Calculated properties

Formula & Case & Theory & Remark & Initial-state O 1s binding-energy shift (relative to its element's mean in the defect-free film) [eV] & Initial-state O 1s binding-energy shift (relative to the same atom without the defect) [eV] \\
\hline
amorphous mixed oxide of indium, gallium and zinc in the atomic proportions 1:4:1 & O atom (bonded to 1 Ga and 2 Zn; 3.04 Å from the defect) at an O vacancy (charge 0; the missing O was bonded to 1 In and 2 Ga; nearest metals In at 1.2 Å, Ga at 1.6 Å, Ga at 3.2 Å, Ga at 3.3 Å and Ga at 3.4 Å) & r2SCAN meta-GGA & not checked against measurements; a learned potential made the glass; includes a lasting rearrangement of the glass; with the core hole its sign may differ & -0.56 & 0.11 \\
non-crystalline In-Zn oxide of metal composition In:Zn = 1:3 & O atom (bonded to 4 Zn; 3.74 Å from the defect) at an O vacancy holding one H (charge +1; as H on metal; the missing O was bonded to 1 In and 3 Zn; nearest metals In at 1.8 Å, Zn at 2.1 Å, Zn at 2.2 Å, Zn at 2.2 Å and In at 3.3 Å) & r2SCAN meta-GGA & not checked against measurements; a learned potential made the glass; without the cell's charged background, about 0.2 eV higher per unit of positive charge; with the core hole its sign may differ & 0.09 & -0.09 \\
non-crystalline Ga-Zn oxide of metal composition Ga:Zn = 2:1 & O atom (bonded to 2 Ga and 1 Zn; 3.55 Å from the defect) at an O vacancy (charge +2; the missing O was bonded to 2 Ga and 1 Zn; nearest metals Ga at 1.9 Å, Ga at 2.1 Å, Zn at 2.5 Å, Ga at 3.4 Å and Ga at 3.5 Å) & r2SCAN meta-GGA & not checked against measurements; a learned potential made the glass; without the cell's charged background, about 0.2 eV higher per unit of positive charge; with the core hole its sign may differ & 0.07 & 0.23 \\
non-crystalline Ga-Zn oxide of metal composition Ga:Zn = 1:2 & O atom (bonded to 1 Ga and 3 Zn; 2.26 Å from the defect) at an O vacancy (charge +2; the missing O was bonded to 1 Ga and 2 Zn; nearest metals Zn at 1.7 Å, Ga at 2.6 Å, Zn at 3.1 Å, Zn at 3.2 Å and Ga at 3.3 Å) & r2SCAN meta-GGA & not checked against measurements; a learned potential made the glass; without the cell's charged background, about 0.2 eV higher per unit of positive charge; with the core hole its sign may differ & -0.07 & -0.24 \\
amorphous mixed oxide of indium, gallium and zinc in the atomic proportions 5:1:6 & O atom (bonded to 4 In; 2.61 Å from the defect) at an O vacancy holding one H (charge -1; as H on metal; the missing O was bonded to 4 In; nearest metals In at 1.5 Å, In at 2.1 Å, In at 2.2 Å, In at 2.5 Å and Zn at 3.7 Å) & r2SCAN meta-GGA & not checked against measurements; a learned potential made the glass; it may ionize in a larger cell; metals trap two of the electrons, and in HSE06 such forms are almost never as stable as charge +1; without the cell's charged background, about 0.2 eV higher per unit of positive charge; with the core hole its sign may differ & 0.04 & -0.03 \\
non-crystalline InGaZnO4 & O atom (bonded to 1 In, 1 Ga and 1 Zn; 2.68 Å from the defect) at interstitial H (charge +1; as a hydroxyl; nearest metals Ga at 2.5 Å, Ga at 2.5 Å, In at 2.8 Å, In at 2.8 Å and Ga at 3.2 Å) & r2SCAN meta-GGA & not checked against measurements; a learned potential made the glass; includes a lasting rearrangement of the glass; without the cell's charged background, about 0.2 eV higher per unit of positive charge; with the core hole its sign may differ & -0.39 & -0.23 \\
amorphous mixed oxide of indium, gallium and zinc in the atomic proportions 3:2:1 & O atom (bonded to 4 In; 3.95 Å from the defect) at interstitial H (charge -1; as H on metal; nearest metals In at 1.9 Å, In at 1.9 Å, Zn at 2.3 Å, In at 2.7 Å and Ga at 3.3 Å) & r2SCAN meta-GGA & not checked against measurements; a learned potential made the glass; usually not the lowest form at this charge; without the cell's charged background, about 0.2 eV higher per unit of positive charge; with the core hole its sign may differ & 0.09 & 0.01 \\
non-crystalline In-Ga oxide of metal composition In:Ga = 1:2 & O atom (bonded to 2 In and 1 Ga; 3.97 Å from the defect) at an O vacancy (charge +2; the missing O was bonded to 2 In and 1 Ga; nearest metals In at 2.1 Å, Ga at 2.2 Å, In at 2.5 Å, In at 2.9 Å and In at 3.1 Å) & r2SCAN meta-GGA & not checked against measurements; a learned potential made the glass; includes a lasting rearrangement of the glass; without the cell's charged background, about 0.2 eV higher per unit of positive charge; with the core hole its sign may differ & -0.25 & -0.20 \\
amorphous mixed oxide of indium, gallium and zinc in the atomic proportions 2:1:3 & O atom (bonded to 2 In and 1 Zn; 2.92 Å from the defect) at interstitial H (charge -1; as a hydroxyl; nearest metals Zn at 2.6 Å, Zn at 2.6 Å, In at 2.6 Å, In at 2.8 Å and In at 2.8 Å) & r2SCAN meta-GGA & not checked against measurements; a learned potential made the glass; it may ionize in a larger cell; metals trap two of the electrons, and in HSE06 such forms are almost never as stable as charge +1; includes a lasting rearrangement of the glass; without the cell's charged background, about 0.2 eV higher per unit of positive charge; with the core hole its sign may differ & -0.39 & -0.03 \\
amorphous mixed oxide of indium, gallium and zinc in the atomic proportions 2:3:1 & O atom (bonded to 1 In, 2 Ga and 1 Zn; 3.43 Å from the defect) at an O vacancy (charge 0; the missing O was bonded to 2 In and 2 Ga; nearest metals Ga at 1.6 Å, In at 2.0 Å, In at 2.2 Å, Ga at 2.2 Å and Zn at 3.5 Å) & r2SCAN meta-GGA & not checked against measurements; a learned potential made the glass; with the core hole its sign may differ & 0.23 & -0.05 \\
amorphous In-Ga oxide (In:Ga = 2:1) & O atom (bonded to 3 In and 1 Ga; 3.25 Å from the defect) at an O vacancy (charge 0; the missing O was bonded to 2 In and 2 Ga; nearest metals In at 1.8 Å, Ga at 1.8 Å, In at 2.1 Å, Ga at 2.3 Å and Ga at 3.7 Å) & r2SCAN meta-GGA & not checked against measurements; a learned potential made the glass; with the core hole its sign may differ & 0.42 & -0.10 \\
non-crystalline In-Zn oxide of metal composition In:Zn = 1:1 & O atom (bonded to 2 In and 3 Zn; to 2 In and 2 Zn without the defect; 3.15 Å from the defect) at an O vacancy (charge +2; the missing O was bonded to 2 In and 2 Zn; nearest metals In at 2.1 Å, In at 2.2 Å, Zn at 2.4 Å, Zn at 2.7 Å and Zn at 3.3 Å) & r2SCAN meta-GGA & not checked against measurements; a learned potential made the glass; without the cell's charged background, about 0.2 eV higher per unit of positive charge; with the core hole its sign may differ & 0.10 & 0.17 \\
amorphous mixed oxide of indium, gallium and zinc in the atomic proportions 3:1:1 & O atom (bonded to 3 In and 1 Zn; 3.02 Å from the defect) at an O vacancy holding one H (charge +1; as H on metal; the missing O was bonded to 2 In and 1 Ga; nearest metals Ga at 1.8 Å, In at 2.1 Å, In at 2.6 Å, In at 3.2 Å and In at 3.7 Å) & r2SCAN meta-GGA & not checked against measurements; a learned potential made the glass; without the cell's charged background, about 0.2 eV higher per unit of positive charge; with the core hole its sign may differ & 0.04 & 0.09 \\
non-crystalline In-Zn oxide of metal composition In:Zn = 5:1 & O atom (bonded to 3 In; to 4 In without the defect; 2.29 Å from the defect) at an O vacancy (charge +2; the missing O was bonded to 4 In; nearest metals In at 2.4 Å, In at 2.4 Å, In at 2.6 Å, In at 2.7 Å and In at 3.6 Å) & r2SCAN meta-GGA & not checked against measurements; a learned potential made the glass; without the cell's charged background, about 0.2 eV higher per unit of positive charge; with the core hole its sign may differ & -0.03 & 0.27 \\
amorphous In-Zn oxide (In:Zn = 1:2) & O atom (neighbours Zn at 1.96 Å (which has 4 O), Zn at 2.09 Å (4 O), Zn at 2.10 Å (4 O), In at 2.21 Å (5 O); 3.03 Å from the defect) at an O vacancy (charge +2; the missing O was bonded to 4 Zn; nearest metals Zn at 2.0 Å, Zn at 2.4 Å, Zn at 2.8 Å, Zn at 2.8 Å and Zn at 3.1 Å) & r2SCAN meta-GGA & not checked against measurements; a learned potential made the glass; includes a lasting rearrangement of the glass; without the cell's charged background, about 0.2 eV higher per unit of positive charge; with the core hole its sign may differ & 0.45 & 0.94 \\
non-crystalline Ga-Zn oxide of metal composition Ga:Zn = 1:1 & O atom (bonded to 1 Ga and 2 Zn; 3.34 Å from the defect) at interstitial H (charge -1; as H on metal; nearest metals Ga at 1.5 Å, Zn at 2.8 Å, Zn at 2.9 Å, Ga at 3.1 Å and Ga at 3.2 Å) & r2SCAN meta-GGA & not checked against measurements; a learned potential made the glass; usually not the lowest form at this charge; without the cell's charged background, about 0.2 eV higher per unit of positive charge; with the core hole its sign may differ & -0.45 & 0.08 \\
amorphous In-Ga-Zn oxide (In:Ga:Zn = 4:1:1) & O atom (of a hydroxyl; neighbours In at 2.09 Å (which has 5 O), In at 2.28 Å (6 O), In at 2.41 Å (6 O); H at 0.972 Å; 0.97 Å from the defect) at interstitial H (charge +1; as a hydroxyl; nearest metals In at 2.5 Å, In at 2.5 Å, In at 2.8 Å, In at 3.0 Å and In at 3.3 Å) & r2SCAN meta-GGA & not checked against measurements; a learned potential made the glass; without the cell's charged background, about 0.2 eV higher per unit of positive charge; with the core hole its sign may differ & 0.97 & 1.78 \\
amorphous mixed oxide of indium, gallium and zinc in the atomic proportions 2:1:2 & O atom (bonded to 1 In, 1 Ga and 1 Zn; 3.55 Å from the defect) at an O vacancy (charge +2; the missing O was bonded to 3 In and 1 Zn; nearest metals Zn at 2.0 Å, In at 2.2 Å, In at 2.6 Å, Zn at 2.8 Å and In at 3.2 Å) & r2SCAN meta-GGA & not checked against measurements; a learned potential made the glass; without the cell's charged background, about 0.2 eV higher per unit of positive charge; with the core hole its sign may differ & -0.20 & -0.10 \\
non-crystalline In-Ga oxide of metal composition In:Ga = 1:1 & O atom (bonded to 1 In and 2 Ga; 3.18 Å from the defect) at an O vacancy (charge 0; the missing O was bonded to 3 Ga; nearest metals Ga at 1.5 Å, Ga at 1.6 Å, Ga at 2.4 Å, In at 3.4 Å and Ga at 3.4 Å) & r2SCAN meta-GGA & not checked against measurements; a learned potential made the glass; with the core hole its sign may differ & -0.30 & 0.02 \\
non-crystalline Ga2O3 & O atom (bonded to 3 Ga; 2.77 Å from the defect) at an O vacancy (charge +2; the missing O was bonded to 3 Ga; nearest metals Ga at 2.0 Å, Ga at 2.2 Å, Ga at 2.6 Å, Ga at 3.1 Å and Ga at 3.4 Å) & r2SCAN meta-GGA & not checked against measurements; a learned potential made the glass; without the cell's charged background, about 0.2 eV higher per unit of positive charge; with the core hole its sign may differ & 0.55 & 0.17 \\
non-crystalline Ga-Zn oxide of metal composition Ga:Zn = 5:1 & O atom (bonded to 3 Ga; 2.81 Å from the defect) at an O vacancy (charge 0; the missing O was bonded to 3 Ga; nearest metals Ga at 1.4 Å, Ga at 1.6 Å, Ga at 2.6 Å, Ga at 3.3 Å and Ga at 3.3 Å) & r2SCAN meta-GGA & not checked against measurements; a learned potential made the glass; includes a lasting rearrangement of the glass; with the core hole its sign may differ & 0.37 & -0.15 \\
amorphous In-Ga-Zn oxide (In:Ga:Zn = 10:1:1) & O atom (bonded to 3 In; to 4 In without the defect; 1.73 Å from the defect) at an O vacancy (charge 0; the missing O was bonded to 3 In; nearest metals In at 2.1 Å, In at 2.2 Å, In at 2.8 Å, In at 3.6 Å and In at 3.6 Å) & r2SCAN meta-GGA & not checked against measurements; a learned potential made the glass; it may ionize in a larger cell; includes a lasting rearrangement of the glass; with the core hole its sign may differ & -0.02 & 0.32 \\
amorphous mixed oxide of indium, gallium and zinc in the atomic proportions 1:1:2 & O atom (bonded to 4 Zn; 3.14 Å from the defect) at an O vacancy holding one H (charge -1; as H on metal; the missing O was bonded to 1 In, 1 Ga and 2 Zn; nearest metals In at 2.0 Å, Zn at 2.0 Å, Zn at 2.1 Å, Ga at 2.2 Å and Zn at 3.4 Å) & r2SCAN meta-GGA & not checked against measurements; a learned potential made the glass; metals trap two of the electrons, and in HSE06 such forms are almost never as stable as charge +1; without the cell's charged background, about 0.2 eV higher per unit of positive charge; with the core hole its sign may differ & 0.06 & 0.01 \\
amorphous In-Zn oxide (In:Zn = 2:1) & O atom (bonded to 3 In and 1 Zn; 3.05 Å from the defect) at an O vacancy holding one H (charge -1; as H on metal; the missing O was bonded to 3 In; nearest metals In at 1.7 Å, In at 1.9 Å, In at 2.2 Å, In at 3.3 Å and In at 3.7 Å) & r2SCAN meta-GGA & not checked against measurements; a learned potential made the glass; it may ionize in a larger cell; metals trap two of the electrons, and in HSE06 such forms are almost never as stable as charge +1; without the cell's charged background, about 0.2 eV higher per unit of positive charge; with the core hole its sign may differ & 0.00 & 0.04 \\